Calculated properties

Q: What does binary-encounter-Bethe (BEB) theory on Hartree-Fock orbitals with an ωB97M-V threshold give for gaseous LaMe (name: methyllanthanum) (remark: not checked against measurements; its ionization threshold is unsure)?
A: The electron-impact ionization rate coefficient (Maxwellian electrons, kT = 2 eV) is 6.6e-15 m³/s.